TlHfS₂Cl [P2₁/m, monoclinic], -3% uniaxial strain parallel to [010] / HISS / computed E_gap 2.50 eV
Ba₄AsI₅ [C2/m, monoclinic], in the Pb₄AsI₅ lattice / HSE06 / computed E_gap 1.80 eV
BiTeBr [P6₃mc, hexagonal] / r2SCAN50 / computed E_gap 3.54 eV; vs measured: BiTeBr (rhombohedral): band gap 0.62 eV
Rb₂AuI [R3̄m, rhombohedral] / DD-RSH-CAM / computed E_gap 4.38 eV